Computed values

PBEsol on HSE06 geometries run on silicon (Si), Se–Ni complex (Se_Si–Ni_i), charge +1, spin 1/2, about Cs symmetry, nucleus: Si with 1 Ni at 2.31 Å, 3 Si at 2.34 to 2.36 Å and 1 Se at 2.68 Å, 4.21 Å from the atom with the most spin, mean of 2 alike (remark: probably depends on the cell's size; the isotropic part lacks core polarization) finished: isotropic part of the ²⁹Si hyperfine tensor = -8.30 MHz, b(²⁹Si) (A∥ = a + 2b) = -7.69 MHz
DD-PBE0 on HSE06 geometries run on 4H-silicon carbide, S–Ti complex (S_C–Ti_Si), 4H polytype, charge 0, spin 1, on the quasi-cubic site of C and the quasi-cubic site of Si, about C3v symmetry, nucleus: Si with 4 C at 1.81 to 1.91 Å, 3.17 Å from the atom with the most spin, mean of 6 alike (remark: the isotropic part lacks core polarization) finished: isotropic part of the ²⁹Si hyperfine tensor = -5.86 MHz, b(²⁹Si) (A∥ = a + 2b) = -0.42 MHz